According to DFT (r2SCAN), cubic double perovskite Ba2BiSbO6 (remark: has imaginary modes) has a most imaginary phonon frequency of -104 cm-1 and a highest phonon frequency of 712 cm-1. At the DFT (r2SCAN) level, YVO2(SeO3)2 in Aem2 (remark: has imaginary modes) shows a most imaginary phonon frequency of -415 cm-1 and a highest phonon frequency of 1045 cm-1. At the DFT (r2SCAN) level, calcium metaniobate in P-31m, #162 (remark: has imaginary modes) shows a most imaginary phonon frequency of -110 cm-1, a highest phonon frequency of 746 cm-1 and a highest longitudinal phonon frequency at gamma of 746 cm-1. According to DFT (r2SCAN), K2La2Ti3O10 in I4/mmm (remark: has imaginary modes) has a most imaginary phonon frequency of -186 cm-1, a highest phonon frequency of 884 cm-1 and a highest longitudinal phonon frequency at gamma of 884 cm-1. At the r²SCAN+U level, β-dinickel diphosphate (remark: has imaginary modes) shows a most imaginary phonon frequency of -22 cm-1, a highest phonon frequency of 1253 cm-1 and a highest longitudinal phonon frequency at gamma of 1253 cm-1. According to DFT (r2SCAN), Cu2O(AsO4) in Pnnm, #58 (remark: has imaginary modes) has a most imaginary phonon frequency of -157 cm-1. At the DFT (r2SCAN) level, CsEr2Cu3S5 in Cmcm, #63 (remark: has imaginary modes) shows a most imaginary phonon frequency of -57 cm-1, a highest phonon frequency of 346 cm-1 and a highest longitudinal phonon frequency at gamma of 345 cm-1. At the r²SCAN+U level, lead cobalt tungstate in C2/m, #12 (remark: has imaginary modes) shows a most imaginary phonon frequency of -38 cm-1 and a highest phonon frequency of 813 cm-1. According to DFT (r2SCAN), tetragonal gadolinium molybdate (remark: has imaginary modes) has a most imaginary phonon frequency of -41 cm-1, a highest phonon frequency of 1000 cm-1 and a highest longitudinal phonon frequency at gamma of 998 cm-1. According to DFT (r2SCAN), ZnNiCr4S8 in F-43m, #216 (remark: has imaginary modes) has a most imaginary phonon frequency of -60 cm-1 and a highest phonon frequency of 396 cm-1. According to DFT (r2SCAN), N-Nb2O5 in C2/m (remark: has imaginary modes) has a most imaginary phonon frequency of -83 cm-1, a highest phonon frequency of 1020 cm-1 and a highest longitudinal phonon frequency at gamma of 1017 cm-1. According to DFT (r2SCAN), NbRu in P4/mmm (remark: has imaginary modes) has a most imaginary phonon frequency of -158 cm-1 and a highest phonon frequency of 239 cm-1.